r²SCAN+rVV10 run on amorphous SiO2 slab bearing 4.1 OH per square nanometer of surface, band of the Si-O stretch of OH bonded to Si (mixed with the motion of the slab's own bonds; 3 modes per cell) at the reacting site before the step O-H* + SiMe3Cl → O-SiMe3* + HCl, simulation cell of 1.5 nm² (remark: such values missed their lab check in r2SCAN+rVV10; one small patch, and a learned potential made the glass) finished: harmonic wavenumber (intensity-weighted mean) = 955 cm-1, harmonic wavenumber with D in place of H = 946 cm-1
rev-vdW-DF2 run on hydroxylated α-Al2O3(0001) surface with 15.3 bridging OH groups per nm², band of the bend of OH bonded to two Al (the lower in wavenumber of 2 such; 2 modes per cell) at the reacting site before the step O-H* + SiH2Cl2 → O-SiH2Cl* + HCl, simulation cell of 1.4 nm² (remark: such values missed their lab check in r2SCAN+rVV10; less sure, as it couples to atoms that were held) finished: harmonic wavenumber (intensity-weighted mean) = 778 cm-1
r²SCAN run on diamond cubic Si (Fd-3m), interstitial C next to interstitial H, charge -1, C1 symmetry, local vibrational mode: the 3rd highest of 6, a bend or wag of H across its bond to C finished: harmonic wavenumber = 948 cm-1, harmonic wavenumber (64-site cell, one k-point) = 936 cm-1, harmonic wavenumber (¹³C in place of ¹²C at the defect's C) = 946 cm-1
r²SCAN run on diamond-cubic Ge, O_{i}-H_{i} pair, at the measured lattice, charge +1, C2 symmetry, local vibrational mode: the 4th highest of 5 finished: harmonic wavenumber = 391 cm-1, harmonic wavenumber (D in place of the defect's H) = 384 cm-1, harmonic wavenumber (¹⁸O in place of ¹⁶O at the defect's O) = 377 cm-1
PBEsol run on hydroxylated monoclinic HfO2(-111), with 2.3 terminal OH and 2.3 bridging OH per nm², band of the Hf-Cl stretch of Cl bonded to Hf (mixed with the skeletal bend at Hf bonded to three Cl and three O; skeletal bend at Hf bonded to Cl and six O; one mode per cell) at the reacting site after the step O-H* + HfCl4 → O-HfCl3* + HCl, 1.3 nm² cell (remark: such values missed their lab check in r2SCAN+rVV10; the product may have lower forms; less sure, as it couples to atoms that were held) finished: harmonic wavenumber = 350 cm-1
r²SCAN+rVV10 run on (0001)-oriented β-Si3N4 with 6.0 NH2 and 6.0 NH surface species per nm², band of the Hf-O stretch of O bonded to C and Hf (mixed with the torsion of NH2 bonded to Si; one mode per cell) at the reacting site after the step N-H* + Hf(MeCp)2Me(OMe) → N-Hf(MeCp)2(OMe)* + CH4, simulation cell of 1.5 nm² (remark: such values missed their lab check in r2SCAN+rVV10; the product may have lower forms; less sure, as it couples to atoms that were held) finished: harmonic wavenumber = 452 cm-1
HSE06 at r²SCAN's lattice run on 4H-SiC, H_{i} defect, 4H polytype, charge -1, C3v symmetry, local vibrational mode: the highest of 2 finished: harmonic wavenumber (96-site cell, one k-point) = 1502 cm-1